{"compound": "clean GaN(10-10) surface", "system": "reaction Mg(C5H5)2(g) → MgC5H5* + C5H5* (dissociative adsorption; MgC5H5 goes to the N atom and C5H5 to the Ga atom) at two top atoms that surface each other across a trough (bare Ga and bare N), 1.32 nm² cell", "method": "transition-state theory on ωB97M-V//r2SCAN+rVV10", "remark": "r2SCAN+rVV10 missed its lab check on barriers; a higher saddle may lie on the way; a lower path may exist; crowded by its periodic images; the saddle covers only a later part of the step", "log10[k(700 °C)/s⁻¹], starting from the first state of the path": 11.1, "log10[k(900 °C)/s⁻¹], starting from the first state of the path": 11.5, "log10[k(1100 °C)/s⁻¹], starting from the first state of the path": 11.7}
{"compound": "amorphous SiO2 with a surface F coverage of 4.1 nm⁻²", "system": "etch step (*O)2SiF2 + HF(g) + HF(g) → (*O)SiF3 + *OH + HF(g) (HF breaking the Si-O back bond, with a second HF as the proton's relay), at the Si that starts bonded to F at 1.56, F at 1.58, O at 1.60 and O at 1.61 Å, whose 1.61 Å bond breaks, 1.45 nm² cell", "method": "transition-state theory on rev-vdW-DF2//r2SCAN+rVV10", "remark": "r2SCAN+rVV10 missed its lab check on barriers; a lower adsorbed state, with the proton already passed, may exist; one patch of a glass that a learned potential made; one site of one small amorphous model; the surface is metastable, as it has a lower form", "log10 of the rate constant in s⁻¹ for reaction from the adsorbed state at 25 °C": 2.2, "log10 of the rate constant in s⁻¹ for reaction from the adsorbed state at 250 °C": 6.2, "log10 of the rate constant in s⁻¹ for reaction from the adsorbed state at 600 °C": 8.3}
{"compound": "otherwise H-terminated Si(001)-(2×1)", "system": "reaction SnH2* → Sn* + H2(g) (elimination from an adsorbed fragment; the group's H leaves with one of its own H atoms) bridging neighbouring atoms of two dimers in one row (Si and Si), 2.36 nm² cell", "method": "transition-state theory on rev-vdW-DF2//r2SCAN+rVV10", "remark": "not checked against measurements", "decadic logarithm of the unimolecular rate constant in s⁻¹ for barrier crossing at 400 °C": 3.3, "decadic logarithm of the unimolecular rate constant in s⁻¹ for barrier crossing at 600 °C": 5.6, "decadic logarithm of the unimolecular rate constant in s⁻¹ for barrier crossing at 800 °C": 7.1, "decadic logarithm of the unimolecular rate constant in s⁻¹ for barrier crossing at 1000 °C": 8.1}
{"compound": "otherwise hydrogen-covered Ge0.875Sn0.125(001)-(2×1) surface, epitaxially strained to the Ge lattice parameter (−1.9%)", "system": "reaction Cl* + H* → HCl(g) (recombinative desorption) at neighbouring atoms of two dimers in one row (Ge-Cl and Ge-H), 2.56 nm² cell", "method": "transition-state theory on RPBE//r2SCAN+rVV10", "remark": "r2SCAN+rVV10 missed its lab check on barriers; one random arrangement of the alloy; the products lie above the transition state; the saddle may be that of another motion", "common logarithm of the reaction rate constant over the barrier (s⁻¹) at T = 300 °C": -0.2, "common logarithm of the reaction rate constant over the barrier (s⁻¹) at T = 400 °C": 1.9, "common logarithm of the reaction rate constant over the barrier (s⁻¹) at T = 500 °C": 3.4}
{"compound": "2×1-reconstructed Si(001) with rebonded SB steps, otherwise H-terminated", "system": "reaction CH3* + H* → CH4(g) (recombinative desorption) at the two atoms of the upper terrace's last dimer (Si-CH3 and Ge-H), 4.73 nm² cell", "method": "transition-state theory on HSE06-D3(BJ)//r2SCAN+rVV10 with a ωB97M-V cluster correction", "remark": "r2SCAN+rVV10 missed its lab check on barriers", "common logarithm of the reaction rate constant over the barrier (s⁻¹) at T = 400 °C": -7.0, "common logarithm of the reaction rate constant over the barrier (s⁻¹) at T = 600 °C": -2.3, "common logarithm of the reaction rate constant over the barrier (s⁻¹) at T = 800 °C": 0.7, "common logarithm of the reaction rate constant over the barrier (s⁻¹) at T = 1000 °C": 2.7}
{"compound": "bare Mo(110)", "system": "reaction F* + SiF3* → SiF4 (ligand's removal by a reducing agent's fragment; following SiF4 → SiF3* + F*; the grafted Si is bonded to three Mo of the surface), 1.12 nm² cell", "method": "transition-state theory on r2SCAN+rVV10", "remark": "not checked against measurements; a higher saddle may lie on the way; the products lie above the transition state", "common logarithm of the reaction rate constant over the barrier (s⁻¹) at T = 100 °C": 2.3, "common logarithm of the reaction rate constant over the barrier (s⁻¹) at T = 200 °C": 4.4, "common logarithm of the reaction rate constant over the barrier (s⁻¹) at T = 300 °C": 5.7, "common logarithm of the reaction rate constant over the barrier (s⁻¹) at T = 400 °C": 6.7}
{"compound": "otherwise unpassivated Al0.5Ga0.5As(110) surface", "system": "reaction CH3* + H* → CH4(g) (recombinative desorption) at two bonded surface atoms (Ga-CH3 and As-H), 1.36 nm² cell", "method": "transition-state theory on r2SCAN+rVV10", "remark": "this method missed its lab check on barriers; a higher saddle may lie on the way; one random arrangement of the alloy", "common logarithm of the reaction rate constant over the barrier (s⁻¹) at T = 400 °C": 1.8, "common logarithm of the reaction rate constant over the barrier (s⁻¹) at T = 550 °C": 3.8, "common logarithm of the reaction rate constant over the barrier (s⁻¹) at T = 700 °C": 5.2}
{"compound": "β-Si3N4(0001) surface with 6.0 NH2/nm² and 6.0 NH/nm²", "system": "reaction N-SiH3* + NH3 + NH3 → N-SiH2(NH2)* + H2 + NH3 (co-reactant's ligand exchange; following N-H* + SiH3(NiPr2) → N-SiH3* + HNiPr2; the grafted Si is bonded to one NH of the surface), 1.50 nm² cell", "method": "transition-state theory on HSE06-D3(BJ)//r2SCAN+rVV10", "remark": "r2SCAN+rVV10 missed its lab check on barriers", "log10 of the rate constant in s⁻¹ from the adsorbed state at 100 °C": -5.4, "log10 of the rate constant in s⁻¹ from the adsorbed state at 200 °C": -2.4, "log10 of the rate constant in s⁻¹ from the adsorbed state at 300 °C": -0.5, "log10 of the rate constant in s⁻¹ from the adsorbed state at 400 °C": 0.8}
{"compound": "otherwise H-passivated Ge(110) surface", "system": "reaction PH2C(CH3)3(g) → PHC(CH3)3* + H* (dissociative adsorption) at two bonded surface atoms (bare Ge and bare Ge), 1.36 nm² cell", "method": "transition-state theory on r2SCAN+rVV10", "remark": "this method missed its lab check on barriers", "log10 of the rate constant in s⁻¹ from the adsorbed state at 300 °C": 5.1, "log10 of the rate constant in s⁻¹ from the adsorbed state at 400 °C": 6.3, "log10 of the rate constant in s⁻¹ from the adsorbed state at 500 °C": 7.2}
{"compound": "clean Si(001)-2×1, with its top layer of Ge", "system": "reaction Sn (adatom) + Ge (top layer) → Sn (top layer) + Ge (adatom) (an adatom's exchange into the top layer), 2.36 nm² cell", "method": "transition-state theory on RPBE//r2SCAN+rVV10", "remark": "not checked against measurements; a spin crossing wasn't calculated; its electronic state is in doubt", "common logarithm of the reaction rate constant over the barrier (s⁻¹) at T = 400 °C": 5.7, "common logarithm of the reaction rate constant over the barrier (s⁻¹) at T = 600 °C": 7.4, "common logarithm of the reaction rate constant over the barrier (s⁻¹) at T = 800 °C": 8.4, "common logarithm of the reaction rate constant over the barrier (s⁻¹) at T = 1000 °C": 9.1}
{"compound": "clean Si0.75Ge0.25(001)-2×1, strained to the lattice of Si (−1.0%)", "system": "reaction PH3(g) → PH2* + H* (dissociative adsorption) at the two atoms of one dimer (bare Ge and bare Ge), 2.36 nm² cell", "method": "transition-state theory on rev-vdW-DF2//r2SCAN+rVV10", "remark": "r2SCAN+rVV10 missed its lab check on barriers; one random arrangement of the alloy; the adsorbed state is at another site", "log10 of the rate constant in s⁻¹ from the adsorbed state at 400 °C": 4.6, "log10 of the rate constant in s⁻¹ from the adsorbed state at 600 °C": 6.4, "log10 of the rate constant in s⁻¹ from the adsorbed state at 800 °C": 7.6, "log10 of the rate constant in s⁻¹ from the adsorbed state at 1000 °C": 8.3}
{"compound": "clean GaN(10-10) surface", "system": "reaction Ge (adatom) + Ga (top layer) → Ge (top layer) + Ga (adatom) (an adatom's exchange into the top layer), 1.32 nm² cell", "method": "transition-state theory on rev-vdW-DF2//r2SCAN+rVV10", "remark": "not checked against measurements", "common logarithm of the reaction rate constant over the barrier (s⁻¹) at T = 700 °C": 7.1, "common logarithm of the reaction rate constant over the barrier (s⁻¹) at T = 900 °C": 8.1, "common logarithm of the reaction rate constant over the barrier (s⁻¹) at T = 1100 °C": 8.7}
{"compound": "clean AlAs(110) surface", "system": "reaction Sb (adatom) + As (top layer) → Sb (top layer) + As (adatom) (an adatom's exchange into the top layer), 1.36 nm² cell", "method": "transition-state theory on r2SCAN+rVV10", "remark": "not checked against measurements; a lower path may exist", "common logarithm of the reaction rate constant over the barrier (s⁻¹) at T = 400 °C": 1.7, "common logarithm of the reaction rate constant over the barrier (s⁻¹) at T = 550 °C": 3.7, "common logarithm of the reaction rate constant over the barrier (s⁻¹) at T = 700 °C": 5.0}
{"compound": "hydroxylated wurtzite ZnO(0001), with 5.6 bridging OH per nm²", "system": "etch step *Zn + *OH + HF(g) → *Zn-F + H2O(g) (HF turning OH into H2O), 1.08 nm² cell", "method": "transition-state theory on r2SCAN+rVV10", "remark": "not checked against measurements; a higher saddle may lie on the way; the polar slab has an unscreened field; the products lie above the transition state; the saddle covers only a later part of the step", "lg k from the beginning of the path, k in s⁻¹, at 25 °C": 10.0, "lg k from the beginning of the path, k in s⁻¹, at 250 °C": 11.3, "lg k from the beginning of the path, k in s⁻¹, at 600 °C": 12.0}
{"compound": "Cl-covered Si(001)-2×1, with one C atom just under the site", "system": "reaction SiCl2(g) + Cl* → SiCl3* (insertion in a surface bond) at a surface Si atom, 2.36 nm² cell", "method": "transition-state theory on r2SCAN+rVV10", "remark": "not checked against measurements", "log10 of the rate constant in s⁻¹ from the adsorbed state at 800 °C": 10.0}
{"compound": "bare Ir(111) surface", "system": "reaction F* + H* → HF (ligand's removal by adsorbed hydrogen; following HF → F* + H*), 1.02 nm² cell", "method": "transition-state theory on RPBE//r2SCAN+rVV10", "remark": "not checked against measurements", "log10[k(100 °C)/s⁻¹], starting from the first state of the path": 6.4, "log10[k(200 °C)/s⁻¹], starting from the first state of the path": 7.8, "log10[k(300 °C)/s⁻¹], starting from the first state of the path": 8.7, "log10[k(400 °C)/s⁻¹], starting from the first state of the path": 9.3}